Computed values

Q: What does DFT-r2SCAN give for orthorhombic PbSi7 (lead silicide) (Cmm2)?
A: The density is 3.587 g/cm³, the mean distance to the nearest neighbour is 2.393 Å, the lattice constant a is 3.935 Å, the lattice constant b is 9.579 Å, the lattice constant c is 9.918 Å and the mean distance from the Pb site to its 4 nearest neighbours is 2.649 Å.

Task: estimate the DFT-r2SCAN result for monoclinic Mo3WSSe7 (Pm) (remark: doubtful: it includes the strain energy of another functional's geometry).
Answer: formation energy -0.7 eV per atom

Q: What does DFT-PBEsol give for orthorhombic Fe9SnSi2 (iron tin silicide) (Immm)?
A: The volume is 11 Å³ per atom.

Q: What does DFT-r2SCAN give for cubic CuInAl4O8 (copper indium aluminum oxide) (F-43m) (remark: doubtful: the gap is so narrow that the bands may be inverted)?
A: The hole mass (harmonic mean over directions) is 6.093 m_e.

Task: estimate the MS-PBEl result for tetragonal intermetallic Fe4Ga3 (I4/mmm).
Answer: density of states within about 0.2 eV of the Fermi level 0.498 states/eV per atom, spin polarisation near the Fermi level -29.41 % and largest spin moment on one atom 2.573 μB

Task: estimate the DFT-PBEsol result for Ga4AlP3As2 (R3m) (-1.5% biaxial strain in the (10-10) plane).
Answer: energy relative to the unstrained cell 5.004 meV/atom and mean in-plane stress, positive in tension -2.569 GPa

Q: What does r2SCAN-L give for rhombohedral AuRhS2 (gold rhodium sulfide) (R-3m)?
A: The volume is 19 Å³ per atom.

Q: What does DFT-HSE06 give for monoclinic RbPBr6 (C2/m) ((001) in-plane biaxial strain of +3%) (remark: without LO-TO splitting)?
A: The highest zone-center phonon is 370 cm⁻¹.

Task: estimate the CHGNet 0.3.0 (machine-learned potential) result for PdCoO2 delafossite.
Answer: volume 11 Å³ per atom

Q: What does PET-OMAD-S (machine-learned potential) give for orthorhombic Al3Ga2PAs4 (Imm2) (external pressure of 2 GPa)?
A: The lowest optical phonon at the zone centre (negative if imaginary) is 60.90 cm⁻¹.

Q: What does r2SCAN+D4 give for tetragonal CdSiN2 (I-42d) (external pressure of 4 GPa)?
A: The calculated band gap is 2.4 eV.

Task: estimate the PET-OMat-S (machine-learned potential) result for cubic K2SiCl6 (Fm-3m).
Answer: longitudinal speed of sound in a polycrystal 3.071 km/s, transverse speed of sound in a polycrystal 1.770 km/s and elastic Debye temperature 195.2 K